DFT results

1. Si(100)-(2×1), with one F on each dimer atom, etch step (*Si)SiF3 + Cl2(g) → *SiCl + SiClF3(g) (Cl2 breaking the last Si-Si back bond; once the site has reacted with 2 F2), 1.18 nm² cell: HSE06-D3(BJ)//r²SCAN+rVV10 (remark: its k-points omit Γ, so the gap may be too wide; may include the relief of strain in an etched pit) calculated gap of the thin slab with its surface states (after the step, with any gaseous product gone) 2.03 eV, highest occupied level of the slab (after the step, with any gaseous product gone, relative to vacuum) -7.16 eV, lowest unoccupied level of the slab (after the step, with any gaseous product gone, relative to vacuum) -5.12 eV
2. α-cristobalite SiO2(101) at a single-silanol coverage of 4.9 groups/nm², etch step (*O)3Hf(OH) + HCl(g) → (*O)3HfCl + H2O(g) (HCl replacing OH; Hf in place of the reacting Si atom), 1.63 nm² cell: HSE06-D3(BJ)//r²SCAN+rVV10 calculated gap of the thin slab with its surface states (before the step) 7.62 eV, highest occupied level of the slab (before the step, relative to vacuum) -9.07 eV, lowest unoccupied level of the slab (before the step, relative to vacuum) -1.45 eV, calculated gap of the thin slab with its surface states (after the step, with any gaseous product gone) 7.57 eV, highest occupied level of the slab (after the step, with any gaseous product gone, relative to vacuum) -9.03 eV, lowest unoccupied level of the slab (after the step, with any gaseous product gone, relative to vacuum) -1.46 eV
3. amorphous Si3N4 with 4.3 NH2 and 4.3 NH per nm², etch step (*N)2SiF2 + HCl(g) → (*N)SiClF2 + *NH (HCl breaking the Si-N back bond; once the site has reacted with 1 HF; the site also has a dative bond to *NH), at the Si that starts bonded to F at 1.64, F at 1.68, N at 1.86, N at 1.96 and N at 1.97 Å, whose 1.86 Å bond breaks, 1.16 nm² cell: HSE06-D3(BJ)//r²SCAN+rVV10 (remark: its edge-sharing tetrahedra may be unusually reactive; one patch of a glass that a learned potential made; one site of one small amorphous model; other bonds change too; the surface is metastable, as it has a lower form) calculated gap of the thin slab with its surface states (with the products adsorbed) 4.83 eV